{"compound": "amorphous InGaZnO4 with a low mass density of 5.53 g cm⁻³", "system": "mean spectrum of 64 random O atoms, free of defects, 1 eV spectral broadening, measured ZnO peak used as the energy calibration standard", "method": "r²SCAN with half a core hole", "remark": "not checked against measurements; a learned potential made the glass", "X-ray absorption cross section at the single peak of the oxygen K edge [Mb]": 0.95}
{"compound": "amorphous Ga-Zn mixed oxide with a molar Ga-to-Zn ratio of 1:2", "system": "O atom (neighbours Ga at 1.83 Å (which has 5 O), Zn at 1.92 Å (4 O), Zn at 1.93 Å (3 O); 2.93 Å from the defect) at an O vacancy (charge 0; the missing O was bonded to 1 Ga and 3 Zn; nearest metals Zn at 1.4 Å, Zn at 1.8 Å, Zn at 1.8 Å, Ga at 3.2 Å and Zn at 3.2 Å), 1 eV broadening, energies calibrated against the measured ZnO peak", "method": "r²SCAN with a full core hole", "remark": "not checked against measurements; a learned potential made the glass; includes a lasting rearrangement of the glass", "σ_peak (O K-edge absorption, 1st of 2 peaks) [Mb]": 1.15, "O K-edge XAS intensity at the top of peak 2 of 2 (as a cross section) [Mb]": 0.38}
{"compound": "amorphous In-Ga mixed oxide with a molar In-to-Ga ratio of 1:2", "system": "O atom (neighbours Ga at 1.95 Å (which has 5 O), In at 2.14 Å (5 O), In at 2.23 Å (6 O)), quenched sample no. 5, free of defects, convolved with a 1 eV broadening function, energies calibrated on the observed peak of ZnO", "method": "r²SCAN with a full core hole", "remark": "not checked against measurements; a learned potential made the glass", "σ_peak (O K-edge absorption, 1st of 3 peaks) [Mb]": 0.82, "O K-edge XAS intensity at the top of peak 2 of 3 (as a cross section) [Mb]": 0.86, "O K-edge NEXAFS cross section at the 3rd of 3 maxima [Mb]": 0.34}
{"compound": "amorphous In-Zn mixed oxide with a molar In-to-Zn ratio of 5:1", "system": "O atom (neighbours Zn at 1.97 Å (which has 4 O), In at 2.12 Å (6 O), In at 2.21 Å (6 O), In at 2.29 Å (3 O); 3.16 Å from the defect) at an O vacancy (charge 0; the missing O was bonded to 3 In; nearest metals In at 1.6 Å, In at 1.9 Å, In at 2.1 Å, In at 3.6 Å and In at 3.6 Å), 1 eV broadening, energies calibrated against the measured ZnO peak", "method": "r²SCAN with half a core hole", "remark": "not checked against measurements; a learned potential made the glass", "X-ray absorption cross section at the single peak of the oxygen K edge [Mb]": 1.35}
{"compound": "a-In–Ga–Zn–O with cation ratio In:Ga:Zn = 1:4:1", "system": "O atom (neighbours Ga at 1.91 Å (which has 5 O), Zn at 1.92 Å (4 O), In at 2.44 Å (6 O)), quenched sample no. 3, free of defects, convolved with a 1 eV broadening function, energies calibrated on the observed peak of ZnO", "method": "r²SCAN with half a core hole", "remark": "not checked against measurements; a learned potential made the glass", "σ_peak (O K-edge absorption, 1st of 4 peaks) [Mb]": 1.33, "O K-edge XAS intensity at the top of peak 2 of 4 (as a cross section) [Mb]": 0.82, "O K-edge NEXAFS cross section at the 3rd of 4 maxima [Mb]": 0.72, "maximum cross-section of the 4th of 4 peaks in the O K-edge absorption spectrum [Mb]": 0.56}